Computed values

According to DFT (PBEsol), the band of the skeletal bend at NH bonded to C and two Cu (mixed with the bend of NH bonded to C and two Cu; one mode per cell) at the reacting site after the step aniline → NHPh* + H* (aniline dissociates at a bond to H) on Cu(111) with no preadsorbed species (simulation cell of 0.9 nm²) (remark: not checked against measurements; the product may have lower forms) has a surface-normal component of the infrared intensity per cell of 1.1 km/mol. At the RPA@PBEsol//r²SCAN+rVV10 level, the reaction HF(g) → HF(surface, split or whole) on 0.9 HF/nm² adsorbed on hydroxylated monoclinic ZrO2(001) with an initial bridging-OH coverage of 7.5 nm⁻² (cell area 1.07 nm²) (remark: not checked against measurements) shows a mean energy of reaction for building up this coverage from zero of -1.33 eV. At the HSE06 on r²SCAN geometries level, an O atom (bonded to 4 In; to 3 In without the defect; 2.94 Å from the defect) at interstitial H (charge -1; as H on metal; nearest metals In at 1.8 Å, In at 2.1 Å, In at 3.1 Å, Ga at 3.3 Å and Ga at 3.3 Å) in amorphous oxide of In and Ga in the atomic ratio 1:1 (remark: such values missed their lab check; a learned potential made the glass; usually not the lowest form at this charge; includes a lasting rearrangement of the glass) shows a ¹⁷O C_Q of -4.38 MHz. According to DFT (r2SCAN), rhodium diffusion by exchange with a vacancy in cubic Al1 Os1 [Pm-3m] (substitutional on the Os site, paired with V_Os) (remark: not checked against measurements) has a vacancy–solute binding energy, positive for attraction of 0.12 eV. At the DFT (r2SCAN) level, an ordered alloy with Co substituting for 1 of 8 Ti atoms in N1 Ti1 [Fm-3m] (neutral Ti7CoN8 cell of symmetry Fm-3m, in tension along [100], other stresses relaxed) shows an E_strain at tensile strain ε = 15% of 189.7 meV per atom, an E_strain at tensile strain ε = 17.5% of 235.0 meV per atom and an E_strain at tensile strain ε = 20% of 279.2 meV per atom. According to LAK on r²SCAN geometries, an O atom (bonded to 2 In and 2 Zn; 3.02 Å from the defect) at interstitial H (charge -1; as H on metal; nearest metals Zn at 1.7 Å, In at 1.9 Å, In at 2.8 Å, Zn at 2.8 Å and Zn at 2.9 Å) in amorphous oxide of In and Zn in the atomic ratio 1:5 (remark: such values missed their lab check; a learned potential made the glass; usually not the lowest form at this charge) has a ¹⁷O C_Q of 2.04 MHz. According to rev-vdW-DF2, the reaction Ni(iPr-amd)2* → Ni(iPr-amd)* + iPr-amd* on Al/Ni-terminated NiAl(110) precovered with 4.9 C2H5 per nm² (1.64 nm² cell, iPr-amd: N,N'-diisopropylacetamidinate) (remark: this method missed its lab check on clean surfaces' barriers; the barrier may be too high, as the path starts above the reactants' lowest state) has a reaction barrier measured from the adsorbed reactant of 3.16 eV and an E_TS − E(gas-phase reactant) of 2.23 eV. At the r²SCAN on HSE06 geometries level, Au on Al's site in alpha-Al2O3 [R-3c] (charge -1, spin 1/2, about C1 symmetry, nucleus: O with 3 Al at 1.80 to 1.94 Å and 1 Au at 2.05 Å, 2.05 Å from the atom with the most spin) (remark: the sign means little, as η is near 1) shows an oxygen-17 quadrupole coupling constant (QCC) of 2.72 MHz. According to r²SCAN+rVV10, the reaction O-Mg(C5H5)* + O3 → O-Mg(C5H5O3)* (oxidant's insertion; following O-H* + MgCp2 → O-Mg(C5H5)* + CpH; the grafted Mg is bonded to one O and one OH of the surface) on hydroxylated (101) surface of α-cristobalite SiO2, 4.9 OH nm⁻², all single silanols (surface supercell of 1.63 nm²) (remark: not checked against measurements; a barrierless path may exist; a higher saddle may lie on the way; a spin crossing wasn't calculated; one determinant describes ozone poorly; other bonds change too; the saddle covers only part of the step; the saddle may be that of another motion) has an activation energy from the start of the reaction path of 0.13 eV and an energy of the transition state above the separated reactants of -2.14 eV. According to rev-vdW-DF2, Hf_Si in C54-TiSi2(131) (Si/Ti termination, site depth 0.5 Å) (cell edges a₀ < b₀ < c₀, Hf sits off the site in the optimized structure) has a perpendicular height of hafnium measured from the outermost atoms of the clean surface of -0.17 Å, a Hf off-centering distance of 0.80 Å, a shortest d(Hf–Si) of 2.70 Å, a shortest d(Hf–Ti) of 2.75 Å, an atoms-in-molecules (AIM) charge of hafnium of 1.02 e and a maximal displacement magnitude among host atoms of 1.16 Å. At the DFT (r2SCAN) level, Pd at the Σ13 symmetric tilt grain boundary of bcc Mo with boundary plane (431) and tilt axis [-111] (most energetically favourable site, 1 impurity atom per 1.01 nm²) shows a shortest Pd–Mo interatomic distance involving the solute of 2.52 Å, an atoms-in-molecules (AIM) charge of the Pd solute atom of -1.04 e and a site volume of the Pd solute from Voronoi tessellation of 15.9 Å³. According to HISS, an O vacancy near the interface of amorphous SiO2 on monolayer MoS2 (4.5 Å into the amorphous SiO2 from interface 1, total charge 0, reaction: Si-Si + a free H atom → Si• + H-Si, or a bridge of H) (remark: one path at one site in one model; may include a change elsewhere in the stack; not checked against measurements) has a reverse energy barrier of 0.84 eV.